Calculated properties

Within PET-MAD-S 1.6 (machine-learned potential), Nb2Ru5Ir in Amm2 (remark: without LO-TO splitting) is found to have a maximum zone-center phonon frequency (no LO-TO splitting) of 242 1/cm.
AlPSnS in P3m1 was studied in rVV10 (remark: without LO-TO splitting), where its maximum zone-center phonon frequency (no LO-TO splitting) equals 363 1/cm.
Within HSE03, Rh2AgIn in P4/mmm (remark: without LO-TO splitting) is found to have a maximum zone-center phonon frequency (no LO-TO splitting) of 197 1/cm.
L12 NiPt3 was studied in HSE12s (remark: doubtful; without LO-TO splitting), where its maximum zone-center phonon frequency (no LO-TO splitting) equals 208 1/cm.